{"formula": "Ba3 Cu2 Sb4 Zn2", "sg": "P-3m1", "xc": "r2SCAN+rVV10", "barium 5p occupation number per atom": 6.0, "centroid of the occupied Ba 5p PDOS (EF = 0) [eV]": -14.02, "copper 3d occupation number per atom": 9.8, "centroid of the occupied Cu 3d PDOS (EF = 0) [eV]": -3.00, "zinc 3d occupation number per atom": 10, "centroid of the occupied Zn 3d PDOS (EF = 0) [eV]": -7.71}
{"formula": "Ga2 La8 Pd1", "sg": "C2/m", "xc": "DFT (r2SCAN)", "ωp [eV]": 2.07, "√⟨v_F²⟩ [×10⁵ m/s]": 2.64, "ρ0 × λ [×10⁻¹⁶ Ω m²]": 32.0, "smallest intraband plasma frequency [eV]": 1.72, "maximum plasma energy ħω_p [eV]": 2.27, "resistivity–mean free path product along the best axis [×10⁻¹⁶ Ω m²]": 27.8}